Simulation summary

1. monoclinic Cu2Ba3K2Sb2S10 (space group C2/m): r²SCAN+rVV10 and r²SCAN hole polaron effective mass 7.9 mₑ